strontium metatantalate (space group Pm-3) by G0W0@r²SCAN → computed Eg (G0W0) 3.95 eV; vs measured: SrTa2O6 (phase not stated): band gap = 4.4 eV (powder)
chalcopyrite MgSnAs2 by G0W0@r²SCAN → computed Eg (G0W0) 1.36 eV
PbSnTe2 (space group P4/mmm) by G0W0@r²SCAN → computed Eg (G0W0) 0.30 eV
BaGa2B2O7 (space group Cmcm) by G0W0@r²SCAN → computed Eg (G0W0) 7.18 eV